{"compound": "V4SiC2S", "space_group": "P-6m2", "system": "on the lattice of Ti4SiC2S", "method": "DFT (r2SCAN)", "near-Fermi-level density of states (DOS, window half-width ≈ 0.2 eV) [states/eV per atom]": 0.777}
{"compound": "Ta5Rh", "space_group": "P4/mmm", "system": "-2% biaxial strain in the (001) plane", "method": "hybrid DFT (HSE06)", "volume [Å3/atom]": 17.0}
{"compound": "MgAs₂", "space_group": "I4₁22", "system": "at 1 GPa", "method": "DFT (r2SCAN)", "volume [Å3/atom]": 23.6}
{"compound": "MgZn₅", "space_group": "P6̄m2", "method": "r2SCAN+rVV10", "volume [Å3/atom]": 15.2}
{"compound": "Al₆Sn₅", "space_group": "R3̄c", "method": "r2SCAN+rVV10", "volume [Å3/atom]": 25.0}
{"compound": "Na3AlP2", "space_group": "Ibam", "method": "hybrid DFT (HSE06)", "calculated energy band gap [eV]": 2.19}
{"compound": "LuScTe₂BrCl", "space_group": "Pmm2", "system": "+3% biaxial strain in the (001) plane", "method": "HISS", "calculated lowest direct bandgap [eV]": 2.348}
{"compound": "InAl₂N₃", "space_group": "P3m1", "method": "SevenNet-l3i5 (machine-learned potential)", "minimum optical phonon frequency ω_min at the Γ point (imaginary modes negative) [cm⁻¹]": 61.10}